DFT results

gaseous HOCO, name: hydroxyformyl radical / ωB97X-D3(BJ) / stockholder (Hirshfeld) charge on the OH group: 0.05 e / stockholder (Hirshfeld) charge on C: 0.17 e / charge from Hirshfeld population analysis on the O atom with no H attached: -0.21 e / Hirshfeld spin population of the OH fragment: 0.14 / Hirshfeld Nα − Nβ for the C atom: 0.61 / Hirshfeld-integrated spin density on the O atom without attached H: 0.24
gaseous PhCOOH⁻, doublet, anion of: benzoic acid / ωB97X-D3(BJ) / stockholder (Hirshfeld) charge on the OH group: -0.09 e / lowest partial atomic charge (Hirshfeld) of any carbon not bound to hydrogen: -0.12 e / highest Hirshfeld charge among C atoms not bonded to H: 0.08 e / charge from Hirshfeld population analysis on the O atom with no H attached: -0.41 e / algebraically smallest Hirshfeld charge of an individual CH moiety: -0.14 e / max. signed Hirshfeld charge on one CH group: -0.06 e